First-principles data

## In2Ga4P3Sb3 in P3m1, neutral P vacancy (next to 1 Ga and 3 In), 48-atom cell
r2SCAN+rVV10 results
theoretical energy gap between occupied and unoccupied states: 0.000 eV

## In8PAs3Sb4 in Pm, neutral As-on-In antisite (site 8 of 8), 32-atom cell
hybrid DFT (HSE06) results
theoretical energy gap between occupied and unoccupied states: 0.113 eV

## PtBr2I2 in No. 12
DFT (LDA) results
theoretical energy gap between occupied and unoccupied states: 0.095 eV

## Hf2ZrS4Se2, vanadium substituting for Zr in a sheet, 1 of 4 replaced
DFT (r2SCAN) results
remark: doubtful
theoretical energy gap between occupied and unoccupied states: 0.362 eV

## As2Te3 in P-1, S substituting for As, 1 in 14
rVV10 results
theoretical energy gap between occupied and unoccupied states: 0.000 eV

## ordered Cd0.5Hg0.25Zn0.25Te in No. 160, Ga substituting for Hg (Ga_Hg), 1 of 4 replaced
optB88-vdW results
theoretical energy gap between occupied and unoccupied states: 0.000 eV

## Ga2AlN3 (gallium aluminum nitride) in No. 156, C substituting for N (C_N) (site 2 of 6), 16.7% C doping
DFT (PBEsol) results
theoretical energy gap between occupied and unoccupied states: 0.000 eV

## Pb2CdSnS4 in Pmm2, neutral Sn-on-Cd antisite, 32-atom cell
HISS+SOC results
theoretical energy gap between occupied and unoccupied states: 0.198 eV

## InGa2P3 (indium gallium phosphide) in No. 156, neutral interstitial H atom (H_i), simulation box of 36 atoms
DFT (PBEsol) results
theoretical energy gap between occupied and unoccupied states: 0.000 eV

## intermetallic Sc4Rh5In in No. 123, neutral vacancy on the Rh sublattice (V_Rh) (next to 6 Rh and 8 Sc), simulation box of 40 atoms
hybrid DFT (HSE06) results
theoretical energy gap between occupied and unoccupied states: 0.000 eV

## MgB7 in C2/m, O substituting for B (site 1 of 5), 1 in 56
RS-DDH results
theoretical energy gap between occupied and unoccupied states: 0.434 eV
total magnetic moment per cell: 1 Bohr magnetons
largest on-site spin moment: 0.100 Bohr magnetons

## PdSe2 in Pa-3, Pb substituting for Pd, 6.25% Pb
DFT (r2SCAN) results
theoretical energy gap between occupied and unoccupied states: 0.000 eV

## AlBAs2 in No. 1, neutral vacancy on the As sublattice (V_As) (site 1 of 6), simulation box of 24 atoms
r2SCAN+D4 results
theoretical energy gap between occupied and unoccupied states: 0.000 eV

## Cs2RbFeF6 (cesium rubidium iron fluoride) in No. 225
hybrid DFT (HSE06) results
theoretical energy gap between occupied and unoccupied states: 5.243 eV
largest on-site spin moment: 4.268 Bohr magnetons

## PbTe2 (lead telluride) in No. 205, neutral vacancy on the Pb sublattice (V_Pb), simulation box of 24 atoms
r2SCAN+rVV10+SOC results
theoretical energy gap between occupied and unoccupied states: 0.000 eV

## Ga3Al5As6Sb2 in R3m, Ge substituting for As (site 4 of 6), 5.56% Ge
BEEF-vdW results
theoretical energy gap between occupied and unoccupied states: 0.000 eV

## HfAsO4F in No. 12, neutral vacancy on the As sublattice (V_As), simulation box of 28 atoms
DFT (PBEsol) results
theoretical energy gap between occupied and unoccupied states: 0.706 eV

## ordered AgIn0.5Ga0.5Te2 in No. 121, Pb substituting for In (Pb_In), 1 of 4 replaced
AM05 results
theoretical energy gap between occupied and unoccupied states: 0.000 eV

## ZrNb3O6 (zirconium niobium oxide) in No. 148, Ti substituting for Nb (Ti_Nb), 1 of 12 replaced
DFT (PBEsol) results
theoretical energy gap between occupied and unoccupied states: 0.097 eV

## zinc-blende InAs, Re substituting for In (Re_In), 6.25% Re doping
hybrid DFT (HSE06) results
theoretical energy gap between occupied and unoccupied states: 0.337 eV

## CdHg2S3 in I-4m2
DFT (LDA) results
theoretical energy gap between occupied and unoccupied states: 0.000 eV

## ordered In0.2Al0.8As0.4Sb0.6 in No. 160, S substituting for As (S_As) (site 1 of 2), 25% S doping
r2SCAN+rVV10 results
theoretical energy gap between occupied and unoccupied states: 0.000 eV

## AgAsS in No. 62, Se substituting for As (Se_As), 1 of 8 replaced
r2SCAN+SOC results
theoretical energy gap between occupied and unoccupied states: 0.000 eV

## HRhS2, P substituting for S (P_S) (4-fold site) in a sheet, 1 of 16 replaced
hybrid DFT (HSE06) results
theoretical energy gap between occupied and unoccupied states: 0.000 eV

## AgSbTe2 in No. 227
DFT (PBEsol) results
theoretical energy gap between occupied and unoccupied states: 0.000 eV

## ordered InP0.125As0.75Sb0.125 in No. 8, neutral In on the As site (In_As) (site 3 of 6), simulation box of 32 atoms
hybrid DFT (HSE06) results
theoretical energy gap between occupied and unoccupied states: 0.000 eV

## PrC3O6H3 in No. 160
HSE12s results
theoretical energy gap between occupied and unoccupied states: 6.118 eV
largest on-site spin moment: 1.907 Bohr magnetons

## Sn3Ge12Si in P3m1, Al substituting for Sn (site 2 of 3), 1 in 9
DFT (LDA) results
theoretical energy gap between occupied and unoccupied states: 0.000 eV

## La3CuSiS7 in No. 173, Bi substituting for S (Bi_S) (site 2 of 3), 1 of 14 replaced
r2SCAN0 results
theoretical energy gap between occupied and unoccupied states: 1.218 eV
total magnetic moment per cell: 1 Bohr magnetons
largest on-site spin moment: 0.252 Bohr magnetons

## Ga4Al3N3P4 in No. 8, C substituting for N (C_N) (next to 4 Al), 1 of 9 replaced
DFT (LDA) results
theoretical energy gap between occupied and unoccupied states: 0.000 eV

## VNbW2O10 (vanadium niobium tungsten oxide) in No. 99, neutral vacancy on the O sublattice (v_O) (next to 1 Nb), simulation box of 28 atoms
hybrid DFT (HSE06) results
theoretical energy gap between occupied and unoccupied states: 0.000 eV
largest on-site spin moment: 1.107 Bohr magnetons

## Hg2Zn2S3Te in Pm
MS0 results
theoretical energy gap between occupied and unoccupied states: 0.000 eV